Computed values

We ran HISS on interstitial Fe near the Si(001)/Si4O5N2 interface (0.2 Å into the Si from interface 2, bonded to 1 N + 4 Si at charge +2, bonded to 1 N + 5 Si at charge -1) (remark: one site in one model; includes a wider rearrangement of the stack; not converged with the cell's size) and found that its effective Hubbard correlation energy U of the defect at charge +1 is 2.64 eV and its effective Hubbard correlation energy U of the defect at charge 0 is 0.91 eV. When an O vacancy near the interface of Si2N2O on Si(001) (4.0 Å into the amorphous Si2N2O from interface 1, at a site bonded to 2 Si) is calculated with r²SCAN (remark: one site in one model; the same calculation in HSE06 missed its lab check), the effective Hubbard correlation energy U of the defect at charge +1 is -1.37 eV. When interstitial H near the interface of Hf0.5Zr0.5O2/SiO2 on Si(001) (3.1 Å into the amorphous Hf0.5Zr0.5O2 from interface 2, the first interface of SiO2 with Hf0.5Zr0.5O2, bonded to 1 O at charge +1, bonded to 2 Hf + 1 Zr at charge -1) is calculated with TASK (remark: one site in one model; the H stays a proton, with its electrons on the stack's own atoms; the same calculation in HSE06 missed its lab check), the effective Hubbard correlation energy U of the defect at charge 0 is -2.02 eV. We ran HISS on a Ga vacancy near the interface of HfO2 on GaN(0001) (6.1 Å into the GaN from interface 1, the Ga face, (0001), of GaN against HfO2, at a site bonded to 4 N) (remark: one site in one model; not converged with the cell's size; the same calculation in HSE06 missed its lab check) and found that its effective Hubbard correlation energy U of the defect at charge -2 is -0.04 eV. When H at an interstitial site near the interface between (1-100)-oriented 4H-SiC and its SiO2 overlayer (site in a-SiO2 at 1.8 Å from interface no. 2, coordinated by 1 O in the +1 state and by 1 O in the -1 state) is calculated with HISS (remark: one site in one model; involves a charge that breaks a bond of the interface's own; the H stays a proton, with its electrons on the stack's own atoms; the same calculation in HSE06 missed its lab check), the effective Hubbard correlation energy U of the defect at charge 0 is 0.86 eV. When Ga-on-Al substitutional defect near the amorphous Al2O3/amorphous InGa3Zn2O8 heterointerface (distance to interface 2 = 0.3 Å, in a-Al2O3, O coordination number 4) is calculated with HSE (remark: one site in one model; involves a charge at which the stack's own anions bond to each other; this method missed its lab check), the effective Hubbard correlation energy U of the defect at charge +1 is -0.55 eV. When interstitial O near the interface of SiO2 on Si(001) (0.4 Å into the Si from interface 1, bonded to 2 Si at charge +2, bonded to 2 Si at charge -2) is calculated with TASK (remark: one site in one model; includes a wider rearrangement of the stack; its rebonding leaves an atom further out short of a bond; the defect moves or rebonds away from this site; its depth differs with its charge; the same calculation in HSE06 missed its lab check), the effective Hubbard correlation energy U of the defect at charge 0 is 6.10 eV. When As on Ga's site near the interface of HfO2 on GaAs(110) (1.1 Å into the GaAs from interface 2, the lower (110) face of GaAs against HfO2, at a site bonded to 3 As + 1 O) is calculated with r²SCAN (remark: one site in one model; the same calculation in HSE06 missed its lab check), the effective Hubbard correlation energy U of the defect at charge +1 is -0.22 eV. We ran HISS on Si_i near the SiO2/Si3N4 interface (6.6 Å into amorphous Si3N4 from interface 2, bonded to 4 N at charge +4 and to 1 H + 2 N + 1 Si at charge -2) (remark: one site in one model; includes a wider rearrangement of the stack; the defect moves or rebonds away from this site; not converged with the cell's size; its depth differs with its charge; the same calculation in HSE06 missed its lab check) and found that its effective Hubbard correlation energy U of the defect at charge -1 is -0.52 eV. We ran TASK on an O vacancy near the interface of ZrO2/SiO2 on the Si(001) substrate (0.1 Å deep in a-ZrO2, measured from interface 3, the 2nd SiO2/ZrO2 interface, coordinated by 1 Si and 2 Zr) (remark: one site in one model; a lower structure may be missing; the same calculation in HSE06 missed its lab check) and found that its effective Hubbard correlation energy U of the defect at charge +1 is -1.69 eV. We ran HSE on interstitial H atom in the vicinity of the a-HfO2/a-SiO2 interface (1.8 Å deep in the amorphous HfO2 measured from interface #1, number of bonds: 1 to O for charge +1 e, 2 to Hf for charge -1 e) (remark: one site in one model; the H stays a proton, with its electrons on the stack's own atoms; not converged with the cell's size; its depth differs with its charge; this method missed its lab check) and found that its effective Hubbard correlation energy U of the defect at charge 0 is -1.96 eV. We ran r²SCAN on a near-interface V_Si at Al2O3/4H-SiC(0001) (distance 3.3 Å into the 4H-SiC layer from interface 1, 4H-SiC Si-face (0001) / Al2O3, site with 4 bonds to C) (remark: one site in one model; the defect moves or rebonds away from this site; the same calculation in HSE06 missed its lab check) and found that its effective Hubbard correlation energy U of the defect at charge +1 is 0.72 eV, its effective Hubbard correlation energy U of the defect at charge 0 is -0.49 eV and its effective Hubbard correlation energy U of the defect at charge -1 is 0.64 eV. We ran HISS on N-on-O substitutional defect near the amorphous SiO2/amorphous InGaZnO4 heterointerface (site in the amorphous SiO2 film, 1.3 Å off interface 1, bonds to 2 silicon and 1 zinc) (remark: one site in one model; the same calculation in HSE06 missed its lab check) and found that its effective Hubbard correlation energy U of the defect at charge 0 is 1.12 eV. When a Ga vacancy near the interface of pseudomorphic Al0.5Ga0.5N on GaN(0001) (3.6 Å into the GaN from interface 1, the Ga face, (0001), of GaN against Al0.5Ga0.5N, at a site bonded to 4 N) is calculated with HSE (remark: one site in one model; a broken-symmetry spin state; this method missed its lab check), the effective Hubbard correlation energy U of the defect at charge 0 is 0.69 eV. We ran TASK on near-interface N vacancy in SiO2/GaN(1-100) (interface 1, 3.3 Å into GaN, 4×Ga coordination) (remark: one site in one model; the same calculation in HSE06 missed its lab check) and found that its effective Hubbard correlation energy U of the defect at charge +2 is -0.15 eV, its effective Hubbard correlation energy U of the defect at charge +1 is 2.63 eV and its effective Hubbard correlation energy U of the defect at charge 0 is 0.12 eV. When an O vacancy near the a-Al2O3/SnO(001) interface (distance to interface 2 = 2.6 Å, in a-Al2O3, Al coordination number 3) is calculated with HSE06+D3(BJ) (remark: one site in one model; a lower structure may be missing; this method missed its lab check), the effective Hubbard correlation energy U of the defect at charge +1 is -0.73 eV. We ran HSE on interstitial O atom in the vicinity of the a-ZrO2/a-Al2O3 interface (at a depth of 2.7 Å in amorphous ZrO2 from interface 1, bonded to 1 Al + 1 O for q = +2 and to 3 Al for q = -2) (remark: one site in one model; includes a wider rearrangement of the stack; the defect moves or rebonds away from this site; its depth differs with its charge; this method missed its lab check) and found that its effective Hubbard correlation energy U of the defect at charge +1 is 0.63 eV. We ran HSE on N replacing O near the interface between an Al2O3 overlayer and GaN(0001) (GaN(000-1)/a-Al2O3, N face, interface 2, 1.1 Å into a-Al2O3, site coordinated by 3 Al) (remark: one site in one model; this method missed its lab check) and found that its effective Hubbard correlation energy U of the defect at charge 0 is 1.30 eV.